{"formula": "GaAl3N4", "sg": "C2/m, monoclinic", "case": "(001)-plane biaxial strain: -1%", "xc": "PBEsol", "maximum first-shell Ga–neighbour separation r_max [Å]": 1.921, "relative change in the (001) interplanar spacing [%]": 0.589}
{"formula": "fluorite-type NiSi2", "xc": "PET-OMat-S (machine-learned potential)", "frequency of the lowest Γ-point optical mode (negative values denote imaginary frequencies) [cm⁻¹]": 293.0}